DFT results

Task: estimate the HSE06+rVV10 on r²SCAN+rVV10 geometries result for free-standing monolayer h-BN with a four-atom hole (one N and its three neighbours) whose 6 rim atoms each carry one H, plus one adsorbed Fe atom (adsorption site, 74-atom periodic sheet).
Answer: E_HOMO vs. vacuum level on the side with the atom -4.45 eV and lowest unoccupied molecular orbital (LUMO) energy with respect to the vacuum on the atom's side of the sheet -2.23 eV

Task: estimate the r²SCAN+rVV10 result for an isolated W adatom on one Pd layer pseudomorphic with Mo(110) (remark: the added element's arrangement is assumed).
Answer: nearest-neighbour distance to Pd at the saddle point for the most facile hop 2.47 Å, transition-state height above the clean surface's topmost atom, for the lowest-barrier hop 2.01 Å, q_Bader at the saddle point of the easiest hop 0.42 e and abs(μ_spin) on the adatom (Hirshfeld, easiest-hop saddle) 3.36 μ_B

Task: estimate the transition-state theory on r²SCAN+rVV10 result for butylsilane adsorbed on methylated amorphous SiO₂ as a model for SiOCH, with 2.8 Si–CH₃ nm⁻² and 1.4 OH nm⁻² (cell footprint 1.45 nm²) (remark: not checked against measurements; one patch of a glass that a learned potential made; the slab may have a lower form).
Answer: Arrhenius activation energy E_a,des for desorption of the intact molecule, T = 250 °C 0.49 eV, log10(A_des / s⁻¹) for molecular desorption at 250 °C 17.4, log10 of the molecular desorption rate constant in s⁻¹ at 150 °C 11.5 and log10 of the molecular desorption rate constant in s⁻¹ at 250 °C 12.7

Q: What does RPBE-D3//r²SCAN+rVV10 give for CH₂ adsorbed on the clean anatase TiO₂(101) surface (adsorbed without dissociation, 0.86/nm²) (remark: not checked against measurements)?
A: The adsorption energy, negative when adsorption is favourable is -2.91 eV.